Computed values

Crystal  Symmetry  System  Functional  Remark  Result  lab value
orthorhombic ZrTiO4  P21212, orthorhombic  -  DFT-r2SCAN  -  largest longitudinal e 0.01 C/m²; largest longitudinal d 0.6 pC/N; largest shear d 6.1 pC/N; size of hydrostatic d 0.0 pC/N; largest longitudinal g 1.0 mV m/N; largest thickness coupling k2 0.0 %  -
CsGaS2-mC16  C2/c, monoclinic  -  r2SCAN+rVV10  -  energy above hull 26 meV/atom; cohesive energy 3.75 eV/atom; density 3.67 g/cm³  -
2H-BaNiO3  -  mobile electrons  r2SCAN+U + SOC  -  Seebeck coefficient at 300 K (doping 1e+18 per cm³) -731 μV/K; Seebeck coefficient at 300 K (doping 1e+19 per cm³) -532 μV/K; Seebeck coefficient at 300 K (doping 1e+20 per cm³) -337 μV/K; Seebeck coefficient at 300 K (doping 1e+21 per cm³) -157 μV/K  -
tetragonal Cu4O3  I41/amd, tetragonal  -  PBEsol+U  -  strongest infrared line 601 cm-1; strongest infrared line's intensity 701 km/mol; total infrared intensity 1979 km/mol; highest polar longitudinal frequency 657 cm-1  -
orthorhombic La3GeSe6  Cmc21, orthorhombic  -  r2SCAN+rVV10  -  nearest neighbours (Ge–Se) 2.46 Å; nearest neighbours (La–Se) 2.92 Å  -
trigonal ScWMoO6  P-31c, trigonal  evaluated at temperature T = 600 K  r2SCAN+U  -  lattice thermal conductivity within one 100 nm grain (a) 3.6 W/(m K); lattice thermal conductivity within one 100 nm grain (b) 3.6 W/(m K); lattice thermal conductivity within one 100 nm grain (c) 3.3 W/(m K)  -
cubic Co4SnSe8  F-43m, cubic  evaluated at temperature T = 300 K  DFT-r2SCAN  -  median free path (heat carriers) 83 nm; median speed (heat carriers) 2.3 km/s; median lifetime (heat carriers) 34 ps  -
trigonal MgHgTe2  P3m1, trigonal  -  r2SCAN+rVV10  -  mean phonon frequency (Mg) 225 cm-1; mean phonon frequency (Hg) 58 cm-1; mean phonon frequency (Te) 101 cm-1  -
TlSe-type InGaTe2  -  mobile electrons  r2SCAN + SOC  The undoped crystal's own electrons and holes change the coefficient by 10 μV/K or more up to 10²⁰ per cm³ at 300 K, up to 10²⁰ at 600 K and up to 10²⁰ at 900 K, and the second set's often at heavier doping and lower temperature too. Those values hang on the overlap, and on giving electrons and holes the same relaxation time. r2SCAN can close a real gap. HSE06 gives these bands a gap of 0.05 eV  highest power factor over relaxation time (300 K) 8.6 ×10¹⁰ W/(m K² s); highest power factor over relaxation time (600 K) 25 ×10¹⁰ W/(m K² s); highest power factor over relaxation time (900 K) 41 ×10¹⁰ W/(m K² s)  -
monoclinic Sm2SCl4  C2/c, monoclinic  -  DFT-r2SCAN  -  strongest Raman line 207 cm-1; strongest Raman line percent of area 13; strongest Raman line efficiency 67 ×10⁻⁹ per cm per sr; total Raman efficiency 520 ×10⁻⁹ per cm per sr; mean electronic permittivity 4.24  -
Ag2HgSiTe4  I-42m  -  r2SCAN + SOC  The undoped crystal's own electrons and holes change the coefficient by 10 μV/K or more up to 10¹⁸ per cm³ at 300 K, up to 10¹⁹ at 600 K and up to 10²⁰ at 900 K, and the second set's often at heavier doping and lower temperature too. Those values, of which some even have their sign reversed, hang on the gap, and on giving electrons and holes the same relaxation time. r2SCAN usually makes a gap too narrow. HSE06 gives these bands a gap of 0.48 eV  undoped Seebeck coefficient (a, 300 K) -149 μV/K; undoped Seebeck coefficient (a, 600 K) -155 μV/K; undoped Seebeck coefficient (a, 900 K) -147 μV/K; undoped Seebeck coefficient (c, 300 K) -118 μV/K; undoped Seebeck coefficient (c, 600 K) -68 μV/K; undoped Seebeck coefficient (c, 900 K) -31 μV/K  -
BaLuCuFeO5  P4mm  -  r2SCAN+U and HSE06  signs depend on the cell's orientation  piezoelectric strain coefficient (d15) 9.0 pC/N; piezoelectric strain coefficient (d31) -4.1 pC/N; piezoelectric strain coefficient (d33) 28.3 pC/N  -
monoclinic Li(H2SeO3)(HSeO3)  Pc, monoclinic  -  DFT-r2SCAN  -  mean phonon frequency (Li) 307 cm-1; mean phonon frequency (H) 1552 cm-1; mean phonon frequency (Se) 242 cm-1; mean phonon frequency (O) 425 cm-1  -
orthorhombic Ag2O3  Fdd2, orthorhombic  -  DFT-r2SCAN  -  elastic constant (C11) 197 GPa; elastic constant (C12) 73.6 GPa; elastic constant (C13) 73.8 GPa; elastic constant (C22) 202 GPa; elastic constant (C23) 85.4 GPa; elastic constant (C33) 85.1 GPa  -
orthorhombic AgInTeS  I212121, orthorhombic  -  r2SCAN+rVV10 and r2SCAN  -  mean longitudinal polar phonon 27 meV  -
Mg3N2  R-3c  -  DFT-r2SCAN  -  energy above hull 56 meV/atom; cohesive energy 3.81 eV/atom; density 2.80 g/cm³  Mg3N2 (Ia-3): cohesive energy = 442.96 kcal/mol (enthalpy of atomisation at 298.15 K); Mg3N2 (body-centred cubic, Ia-3): density = 2.71 g/cm³
orthorhombic KSrPO4  Pnma, orthorhombic  -  DFT-r2SCAN  has imaginary modes  most imaginary phonon frequency -45 cm-1; highest phonon frequency 1102 cm-1; highest longitudinal phonon frequency at gamma 1101 cm-1  -
BaHfSi3O9  P-6c2  holes  HSE06 + SOC  -  Seebeck coefficient at 900 K (doping 1e+18 per cm³) 796 μV/K; Seebeck coefficient at 900 K (doping 1e+19 per cm³) 597 μV/K; Seebeck coefficient at 900 K (doping 1e+20 per cm³) 399 μV/K; Seebeck coefficient at 900 K (doping 1e+21 per cm³) 201 μV/K  -
chalcopyrite CuAlSe2  I-42d, tetragonal  -  DFT-r2SCAN  signs depend on the cell's orientation  piezoelectric strain coefficient (d14) 1.3 pC/N; piezoelectric strain coefficient (d36) 0.6 pC/N  -
NaScP2S6  Fdd2  at 600 K  DFT-r2SCAN  -  median speed (heat carriers along the best direction) 1.9 km/s; median lifetime (heat carriers along the best direction) 3.4 ps  -
monoclinic Tl2Se3  C2/c, monoclinic  holes in the valence band  r2SCAN + SOC  The undoped crystal's own electrons and holes change the coefficient by 10 μV/K or more up to 10¹⁸ per cm³ at 600 K and up to 10¹⁹ at 900 K, and the second set's often at heavier doping and lower temperature too. Those values, of which some even have their sign reversed, hang on the gap, and on giving electrons and holes the same relaxation time. r2SCAN usually makes a gap too narrow. HSE06 gives these bands a gap of 0.97 eV  Seebeck coefficient at 600 K (doping 1e+18 per cm³) 658 μV/K; Seebeck coefficient at 600 K (doping 1e+19 per cm³) 489 μV/K; Seebeck coefficient at 600 K (doping 1e+20 per cm³) 297 μV/K; Seebeck coefficient at 600 K (doping 1e+21 per cm³) 146 μV/K  -
orthorhombic Ca2GaSbSe5  Cmc21, orthorhombic  -  r2SCAN+rVV10  -  mean on site force constant (Ca) 50 N/m; mean on site force constant (Ga) 158 N/m; mean on site force constant (Sb) 106 N/m; mean on site force constant (Se) 92 N/m  -
tetragonal BaMg2OsH8  P42/mmc, tetragonal  -  DFT-r2SCAN  -  formation energy -0.51 eV/atom  -
hexagonal MgCrN2  P63/mmc, hexagonal  evaluated at temperature T = 300 K  DFT-r2SCAN  -  cubic forces at classical thermal displacements percent of harmonic 10; four phonon percent of heat carrying phonons scattering 2; tunnelling percent of conductivity 0.00  -